Computed values

NaBaH in #129; r2SCAN+rVV10; plasma frequency: 1.80 eV; rms Fermi velocity: 4.21 ×10⁵ m/s; resistivity times mean free path: 68.4 ×10⁻¹⁶ Ω m²; lowest plasma frequency: 1.64 eV; highest plasma frequency: 1.87 eV; resistivity times mean free path along best axis: 65.5 ×10⁻¹⁶ Ω m²
Sr3GaBi in C2/m; r2SCAN+rVV10; plasma frequency: 0.88 eV; rms Fermi velocity: 2.10 ×10⁵ m/s; resistivity times mean free path: 152 ×10⁻¹⁶ Ω m²; lowest plasma frequency: 0.36 eV; highest plasma frequency: 1.27 eV; resistivity times mean free path along best axis: 92.9 ×10⁻¹⁶ Ω m²
Hf2FeCoIr2In2 in P-4m2; r²SCAN; plasma frequency: 3.40 eV; rms Fermi velocity: 4.94 ×10⁵ m/s; resistivity times mean free path: 22.1 ×10⁻¹⁶ Ω m²; lowest plasma frequency: 3.34 eV; highest plasma frequency: 3.42 eV; resistivity times mean free path along best axis: 21.8 ×10⁻¹⁶ Ω m²
La3AgO in Cmcm; r2SCAN+rVV10; plasma frequency: 1.77 eV; rms Fermi velocity: 2.26 ×10⁵ m/s; resistivity times mean free path: 39.2 ×10⁻¹⁶ Ω m²; lowest plasma frequency: 1.54 eV; highest plasma frequency: 2.13 eV; resistivity times mean free path along best axis: 26.3 ×10⁻¹⁶ Ω m²